HSE06 hybrid DFT predicts that the magnesium hafnium oxide MgHfO3 in R-3, rhombohedral has a computed smallest valence-to-conduction band separation at the same k-point of 6.78 eV and a computed Eg^SOC of 6.72 eV.
r2SCAN meta-GGA predicts that Sc5Ta2N8 in Cmcm has a density of 6.93 g/cm^3, a ΔE vs. competing phases of 30 meV atom⁻¹, a cohesion energy of 6.83 eV atom⁻¹ and a DOS(EF) of 0.18 per eV per atom.
DFT (PBEsol) predicts that the zirconium nickel germanide Zr4Ni3Ge in Pmm2, orthorhombic has a B0 of 148 GPa.
r2SCAN meta-GGA gives the cesium aluminum oxide CsAlO2 in C2/c, monoclinic a density of 3.89 g/cm^3, a ΔE vs. competing phases of 144 meV atom⁻¹ and a cohesion energy of 5.12 eV atom⁻¹.